Computed values

According to r²SCAN, tetragonal NiCuCa2N2 in P4_2/mnm has a heat of formation of -0.69 eV atom⁻¹.
At the r²SCAN level, Ca(ClO2)2 in Ccce shows a net magnetization of 0.00 μB/atom.
At the HSE level, Pb2As2O7 in C2/m shows a net magnetization of 0.00 μB/atom.
At the r²SCAN+U+rVV10 level, FeF2 in P2/m shows a calculated band-gap energy of 2.67 eV.
At the r²SCAN level, orthorhombic Rh3VSm2Si4 in C222 (remark: 4f moments left out) shows a maximum local moment m_max of 1.72 μ_B, a saturation magnetic polarisation J_s of 0.00 T, a spin polarization ratio at the Fermi energy (absolute value) of 0.0 % and an energy gain of the FM state over the most stable alternative spin configuration of -15 meV per magnetic atom.
According to HSE, chalcopyrite-type SnZnP2 has a calculated smallest valence-to-conduction band separation at the same k-point of 1.68 eV. Experimentally, SnZnP2 (I-42d) has a band gap of 1.66 eV (chalcopyrite, at Γ).
According to HSE06+D3, triclinic B3SeS4 in P1 has a calculated smallest valence-to-conduction band separation at the same k-point of 2.25 eV, a density of 2.42 g/cc and an energy relative to competing phases of 27 meV/atom.
At the r²SCAN+U+rVV10 level, triclinic NbCoCl6 in P1 (remark: the magnetic order is undecided) shows a net magnetization of 0.25 μB/atom.